First-principles data

| Crystal | Case | Functional | Remark | Shortest bond length W-W [Å] | Longest bond length W-W [Å] | Bond length W-In (to the adsorbate) [Å] |
|---|---|---|---|---|---|---|
| clean W(110) | surface W atom (bonded to 10 W, and to In of the adsorbate; level with the adsorbate-free surface's top heavy atom; one of 3 alike) beside reacted InCl3 (split into In (on W) and 3 × Cl (on W)), 0.88 nm⁻² coverage | r2SCAN+rVV10 | other products may be lower | 2.65 | 3.25 | 2.80 |